compound	space group	case	method	substitution energy [eV]
ZrTi2N4	No. 63	Ta at the Ti position (Ta_{Ti}), substituted fraction x = 1/12	HSE06 hybrid DFT	-0.02
Pb3SnSe3Te	Amm2	Ga substituting for Pb (next to 4 Se and 2 Te), 1 in 12	GGA-PBEsol	0.70